YVCoAu [No. 38], at a pressure of 10 GPa by DFT-PBE => longest V bond length in the first coordination shell 2.290 Å, relative change in volume ΔV/V0 -9.959 %
VSn2S2Se4 [Cm], +1.5% biaxial strain in the (001) plane by PBE+D3(BJ) => longest V bond length in the first coordination shell 2.583 Å, (001) out-of-plane strain -1.841 %
ZrVW [No. 74], -0.5% isotropic strain within the (001) plane by DFT-PBE => longest V bond length in the first coordination shell 2.653 Å, (001) out-of-plane strain 0.638 %
HfVO4 [No. 7], -2% isotropic strain within the (001) plane by DFT-PBEsol => longest V bond length in the first coordination shell 2.217 Å, (001) out-of-plane strain 1.758 %
Rb2VPAs [Immm], at 1.5 GPa by DFT-PBEsol => longest V bond length in the first coordination shell 2.422 Å, relative change in volume ΔV/V0 -5.173 %
WVO4 [No. 65] by DFT-PBEsol => longest V bond length in the first coordination shell 1.953 Å
Ti3VSi4 [No. 47], +3% isotropic strain within the (010) plane by DFT-PBE => longest V bond length in the first coordination shell 2.794 Å, (010) out-of-plane strain -4.526 %
VNbO4 [Cmmm] by DFT-PBEsol => longest V bond length in the first coordination shell 1.973 Å
NbWV2O8 [No. 35], +2.4% isotropic strain within the (100) plane by DFT-PBEsol => longest V bond length in the first coordination shell 2.257 Å, (100) out-of-plane strain -1.181 %
NbV3O8 [No. 65] by DFT-PBE => longest V bond length in the first coordination shell 1.991 Å
ScVSi2 [No. 26], uniaxially strained by +3% along [001] by DFT-PBEsol => longest V bond length in the first coordination shell 2.770 Å, strain averaged over the two transverse directions -0.845 %
NbV2Si6 [C222], at 4 GPa by DFT-PBEsol => longest V bond length in the first coordination shell 2.700 Å, relative change in volume ΔV/V0 -2.061 %
TiVO4 [No. 8], +2.4% isotropic strain within the (010) plane by DFT-PBE => longest V bond length in the first coordination shell 2.195 Å, (010) out-of-plane strain -1.841 %
lithium orthovanadate [No. 31], uniaxially strained by +1.6% along [010] by DFT-PBE => longest V bond length in the first coordination shell 1.734 Å, strain averaged over the two transverse directions -0.461 %
MoVSn2Se8 [Pm], -0.8% biaxial strain in the (001) plane by rev-vdW-DF2 => longest V bond length in the first coordination shell 2.606 Å, (001) out-of-plane strain 0.990 %
TiV2NbO8 [No. 65], -0.5% isotropic strain within the (001) plane by DFT-PBEsol => longest V bond length in the first coordination shell 1.975 Å, (001) out-of-plane strain 0.366 %
Ti3Nb2VN6 [No. 38], +3% isotropic strain within the (001) plane by DFT (r2SCAN) => longest V bond length in the first coordination shell 2.161 Å, (001) out-of-plane strain -1.600 %
V2TaNbO8 [Imm2], -0.8% uniaxial strain along [010] by DFT-PBE => longest V bond length in the first coordination shell 2.043 Å, strain averaged over the two transverse directions 0.149 %
Nb2TiVSi4 [No. 25], uniaxially strained by +2.4% along [100] by DFT-PBEsol => longest V bond length in the first coordination shell 2.850 Å, strain averaged over the two transverse directions -1.266 %
Ti5VO10 [No. 38], +1% isotropic strain within the (001) plane by DFT-PBEsol => longest V bond length in the first coordination shell 2.140 Å, (001) out-of-plane strain -1.284 %
AgSeVO5 [Pbcm] by DFT-PBEsol => longest V bond length in the first coordination shell 1.994 Å
VCuO4 [Imma], +3% uniaxial strain along [001] by DFT (r2SCAN) => longest V bond length in the first coordination shell 1.671 Å, strain averaged over the two transverse directions -0.118 %
Nb2VN3 [No. 71], at a pressure of 3 GPa by DFT-PBEsol => longest V bond length in the first coordination shell 2.148 Å, relative change in volume ΔV/V0 -0.915 %
VCo2NiSi2 [Pmn21], at 6 GPa by DFT-PBE => longest V bond length in the first coordination shell 2.828 Å, relative change in volume ΔV/V0 -2.782 %